At the r2SCAN level, a Zn dopant on a Cu site in V$_{5}$Cu (#12) (1 in 4) shows a cell length a of 4.287 Å, a lattice parameter b of 12.04 Å, a c lattice constant of 3.032 Å, an average nearest-neighbor distance at the 14-coordinate dopant site of 2.762 Å and a per-atom volume change ΔV/V$_{0}$ of 0.634 %. At the r2SCAN level, ordered Sn$_{0.5}$Ge$_{0.5}$ (#51) shows a cell length a of 4.312 Å, a lattice parameter b of 4.337 Å, a c lattice constant of 6.172 Å, a mass per unit volume of 5.505 g/cm³, a nearest-neighbor distance averaged over all atoms of 2.599 Å and a shortest distance between non-H atoms of 2.544 Å. According to r2SCAN, RhPtSi (#216) has a cell length a of 5.620 Å. According to r2SCAN, a Sr dopant on a K site in CsKSb$_{3}$ (#69) (1 in 6) has a cell length a of 9.027 Å, a lattice parameter b of 10.78 Å, a c lattice constant of 17.83 Å, an average nearest-neighbor distance at the 10-coordinate dopant site of 3.668 Å and a per-atom volume change ΔV/V$_{0}$ of -3.048 %.